Computed values

Compound	Case	Functional	Remark	Result
amorphous In-Zn oxide (In:Zn = 1:5)	In atom (with a share of the trapped electrons; neighbours O at 2.10, 2.21 and 2.23 Å; nearest metal Zn at 2.60 Å; 4.26 Å from the defect) at interstitial H (charge -1; as a hydroxyl; nearest metals Zn at 2.3 Å, Zn at 2.3 Å, Zn at 2.6 Å, Zn at 2.7 Å and Zn at 2.9 Å)	r2SCAN ΔSCF	not checked against measurements; a learned potential made the glass; it may ionize in a larger cell; metals trap two of the electrons, and in HSE06 such forms are almost never as stable as charge +1; without the cell's charged background, about 0.2 eV higher per unit of positive charge	ΔBE(In 3d) relative to the In mean in the defect-free film -0.76 eV
electron-impact cracking of IrCl3(NH2) gas to IrCl2(NH2)⁺ + Cl + 2e⁻	-	PBE0-D3(BJ)//ωB97X-D3(BJ)	not checked against measurements	thermochemical onset at 0 K 10.93 eV
single O-for-Ir substitution in the uppermost atomic plane of Ir(111)	O does not stay on-site when relaxed	r2SCAN+rVV10 on rescaled rev-vdW-DF2 geometries	the same calculation in rev-vdW-DF2 missed its lab check on pure metals	E_f(O_Ir) referenced to H2O(g) − H2(g) and solid Ir 2.00 eV; segregation energy E_seg with respect to the same type of site at a depth of 4.4 Å (negative if this site is favoured) -2.23 eV
RuAl(110) with a terrace F coverage of 9.0 nm⁻²	etch step *AlF + *F → AlF2(g) (the Al is an adatom, and takes F from the terrace), simulation cell with a 1.00 nm² cross-section parallel to the surface	rev-vdW-DF2//r2SCAN+rVV10	not checked against measurements; its electronic state is in doubt; r2SCAN+rVV10's magnetism here may be an artefact	ΔE_r for forming the adsorbed products, before they desorb -0.25 eV